Calculated properties

Q: What does r2SCAN+rVV10 with HSE06 band edges give for Pm-3m ScAl3(110) on Pnma Sb2Se3(100) (remark: this method failed a lab check: a barrier's change between two metals on one substrate)?
A: The electron barrier is 0.34 eV and the hole barrier is 1.00 eV.

Task: estimate the r2SCAN with HSE06 band edges result for a WSi2/6H-SiC (0001) Schottky junction (remark: this method failed its lab check).
Answer: electron barrier 1.65 eV and hole barrier 1.26 eV

Task: estimate the r2SCAN with HSE06 band edges result for a Sn/ZnSe (110) Schottky junction (remark: this method failed a lab check: a barrier's change between two contacts on one III–V crystal; this method failed a lab check: a barrier's change between two nitrides or other such compounds on Si or Ge).
Answer: electron barrier 0.78 eV and hole barrier 1.51 eV

Q: What does r2SCAN meta-GGA give for Sb_Ge or Sb_Si substitutional defect at the NiSi0.5Ge0.5(010)/Si0.5Ge0.5(001) interface (1.62×10¹⁴ per cm²) (remark: an idealized interface; this method failed its lab check)?
A: The electron barrier is 0.37 eV and the hole barrier is 0.23 eV.

Task: estimate the r2SCAN meta-GGA result for substitutional N on the Si site at the NiSi(101)/Si(111) interface (1.95×10¹⁴ per cm²) (remark: another sort of site lies lower; an idealized interface; this method failed its lab check).
Answer: electron barrier 0.62 eV and hole barrier 0.16 eV

Task: estimate the r2SCAN+rVV10 with HSE06 band edges result for the interface between Fe (110) and CaF2 (111).
Answer: electron barrier 3.44 eV

Q: What does r2SCAN with hybrid band edges give for an a-La0.8Ti0.2O1.6 gate dielectric on 4H-SiC (remark: a learned potential made the glass; this method failed a lab check: barrier for electrons)?
A: The electron barrier is 0.369 eV.

Q: What does r2SCAN+rVV10 with HSE06 band edges give for Cu3Sn (001) [Pmmn] deposited on SrGeTeO6 (11-20) [P312] (remark: this method failed a lab check: a barrier's change between two metals on one substrate)?
A: The electron barrier is 1.61 eV and the hole barrier is 3.63 eV.

Task: estimate the r2SCAN+rVV10 with HSE06 band edges result for Ir (111) [Fm-3m] deposited on BaS3 (100) [P-421m] (remark: this method failed a lab check: a barrier's change between two metals on one substrate).
Answer: electron barrier 1.19 eV and hole barrier 1.26 eV

Task: estimate the r2SCAN+rVV10 with HSE06 band edges result for the MoSSe monolayer (S side down)/In (101) interface (remark: this method failed a lab check: a barrier's change between two contacts, against spectra).
Answer: electron barrier 0.166 eV and hole barrier 1.781 eV

Q: What does r2SCAN+rVV10 with HSE06 band edges give for TiB2 (10-11) [P6/mmm] deposited on Tm2O3 (110) [Ia-3] (remark: this method failed a lab check: a barrier's change between two metals on one substrate; 4f levels left out)?
A: The electron barrier is 1.66 eV and the hole barrier is 3.98 eV.

Q: What does r2SCAN with hybrid band edges give for amorphous Nb0.6Si0.4O1.97N0.22 on GaN (remark: a learned potential made the glass; this method failed a lab check: barrier for electrons)?
A: The electron barrier is 1.159 eV.